| formula | symmetry | case | functional | result |
|---|---|---|---|---|
| Cd2SSe | R3m | - | PBE | unit cell dimension a 4.287 Å; c lattice constant 21.04 Å; density 4.996 g/cm³; mean nearest-neighbour (NN) spacing 2.598 Å; minimum atomic pair distance r_min 2.568 Å |
| AlP | I-4m2 | Pb substituting for Al, under -2% of biaxial strain in the (001) plane, 1 in 16 | PBEsol | unit cell dimension a 3.790 Å; c lattice constant 5.681 Å; average nearest-neighbor distance at the 4-coordinate dopant site 2.623 Å; volumetric strain based on volume per atom 1.532 % |